Task: estimate the r2SCAN result for Sc₃Ga₅BAl₃N₁₂ in P31m, no. 157.
Answer: calculated electronic band gap 2.7 eV

Q: What does PBEsol give for eta-Fe₂C?
A: The calculated electronic band gap is 0.0 eV.

Task: estimate the HSE06@PBE result for Ga₅AlP₅As in P1, no. 1.
Answer: calculated electronic band gap 1.2 eV

Q: What does r2SCAN give for HfTiV₂O₈ in P1, no. 1?
A: The calculated electronic band gap is 0.1 eV.